| Formula | Space group | Functional | N 2p PDOS per atom integrated over occupied states | VBM-referenced center of mass of the occupied N 2p partial DOS [eV] | Br 4p PDOS per atom integrated over occupied states | VBM-referenced center of mass of the occupied Br 4p partial DOS [eV] |
|---|---|---|---|---|---|---|
| C10H10Br2N2O3 | P-1 | r²SCAN+rVV10 | 3.5 | -5.66 | 5.0 | -3.07 |